DFT results

HSE06 predicts that Y substituting for Zr (Y_Zr) in monoclinic zirconium dioxide [P21/c] (charge 0, spin 1/2, about C1 symmetry, nucleus: Zr with 7 O at 2.05 to 2.25 Å, 2.17 Å from the atom with the most spin) (remark: a lower, rearranged state exists; the isotropic part is numerically unsure by about 3 MHz; the isotropic part lacks core polarization) has a principal ⁹¹Zr hyperfine value (smallest in size) of 9.86 MHz, a principal ⁹¹Zr hyperfine value (middle in size) of 10.8 MHz and a principal ⁹¹Zr hyperfine value (largest in size) of 12.1 MHz.